Calculated properties

Al3 As1 Te3 in Cm, #8 | r²SCAN+rVV10 shifted to the HSE06 gap | RI at 589 nm (along b): 2.99 | refractive index along the c axis at 589 nm: 3.09 | refractive index at 589 nm normal to the bc plane: 3.14
double perovskite strontium copper tungstate | r²SCAN shifted to the HSE06 gap | n(E ⊥ c) at 589 nm: 2.22 | refractive index along the c axis at 589 nm: 2.02
F4 Tl1 V1 in P2_1/m, #11 | r²SCAN+U shifted to the HSE06 gap | RI at 589 nm (along b): 1.68 | refractive index for 589 nm light polarised at an angle of 9° to the a-axis: 1.69 | principal refractive index at 589 nm (axis nearly normal to the ab plane): 1.71
Np1 O6 Sr2 Ti1 in C2/m, #12 | r²SCAN shifted to the HSE06 gap | refractive index for 589 nm light polarised at an angle of 7° to the a-axis: 2.24 | RI at 589 nm (along b): 2.27 | principal refractive index at 589 nm (axis nearly normal to the ab plane): 2.28
ordered Ba0.25Sr0.75CoO3 in P1, #1 | r²SCAN+U shifted to the HSE06 gap | n at 589 nm along the indicatrix axis 30° from the crystallographic c axis: 2.36 | refractive index for 589 nm light polarised at an angle of 28° to the b-axis: 2.37 | refractive index for 589 nm light polarised at an angle of 9° to the a-axis: 2.74
C13H15NO4Zn in P-1, #2 | r²SCAN+rVV10 shifted to the HSE06 gap | refractive index for 589 nm light polarised at an angle of 29° to the a-axis: 1.60 | n at 589 nm along the indicatrix axis 27° from the crystallographic c axis: 1.94 | refractive index for 589 nm light polarised at an angle of 34° to the b-axis: 2.03
Fr3 H5 Zn1 in I4/mcm, #140 | r²SCAN shifted to the HSE06 gap | n(E ⊥ c) at 589 nm: 1.87 | refractive index along the c axis at 589 nm: 1.89
Au1 Pa1 Rb1 Te3 in Cmcm, #63 | r²SCAN+rVV10 shifted to the HSE06 gap | refractive index at 589 nm for light polarized along a: 3.04 | RI at 589 nm (along b): 2.76 | refractive index along the c axis at 589 nm: 3.19